1. Mg3RhAg2, (101) thin film, about 9 Å thick (on the ordered crystal's own axes), with Au for the outermost Ag: MGGAC mean density of states in a window of roughly ±0.2 eV centred on E_F 0.348 states/eV per atom
2. Hf3NbAl2C2(11-20) surface in P3m1, 4.8 Å film: HSE06 hybrid DFT mean density of states in a window of roughly ±0.2 eV centred on E_F 0.501 states/eV per atom
3. RuRh2Pt6(001) surface in C2/m, 7.8 Å film: r2SCAN-L mean density of states in a window of roughly ±0.2 eV centred on E_F 1.826 states/eV per atom
4. La5CoAu2 in Pbam, (100) surface, 13.5 Å film: rMS-RPBEl mean density of states in a window of roughly ±0.2 eV centred on E_F 1.016 states/eV per atom
5. Sr2CaAg6, (10-10) thin film, about 7 Å thick ({11-20} on the underlying hexagonal axes), with Au for the outermost Ag: r2SCAN meta-GGA mean density of states in a window of roughly ±0.2 eV centred on E_F 0.295 states/eV per atom
6. Nb2Te3 in C2/m, (010) surface, 5.5 Å film: DFT (PBEsol) mean density of states in a window of roughly ±0.2 eV centred on E_F 0.587 states/eV per atom
7. TaNb8, (100) thin film, about 10 Å thick, with Hf for the outermost Nb: DFT (PBEsol) mean density of states in a window of roughly ±0.2 eV centred on E_F 1.235 states/eV per atom
8. YWC2(110) surface in Pnma, 5.8 Å film: r2SCAN meta-GGA mean density of states in a window of roughly ±0.2 eV centred on E_F 0.320 states/eV per atom